With DFT (r2SCAN), we obtain for InPd3 (space group No. 221) an average Bader volume of Pd of 16.4 Å^3 and an average Bader volume of In of 14.6 Å^3. With DFT (r2SCAN), we obtain for CoLaGe3 (space group No. 65) an average Bader volume of La of 21.3 Å^3, an average Bader volume of Co of 14.4 Å^3 and an average Bader volume of Ge of 20.5 Å^3.